Calculated properties

r²SCAN+rVV10 run on H-Ge(110) surface with each top Ge atom singly terminated, etch step (*Ge)(*GeH)2GeH → the surface without it + GeH2(g) (GeH2 leaving, with its neighbour's H), simulation box with 1.36 nm² in-plane area (remark: the saddle covers only part of the step) finished: Ge-H distance at the transition state (a bond that the reaction forms) = 1.69 Å, scissile Ge–H bond length in the transition structure = 2.37 Å, Ge-Ge distance at the transition state (a bond that the reaction breaks, shortest of 3) = 2.35 Å, Ge-Ge distance at the transition state (a bond that the reaction breaks, longest of 3) = 2.88 Å, lower limit for the imaginary reaction-coordinate frequency of the activated complex = 554 1/cm